## TaCoIr2 in I-4m2
HSE06 results
lowest optical phonon at the zone centre (negative if imaginary): 88.32 cm⁻¹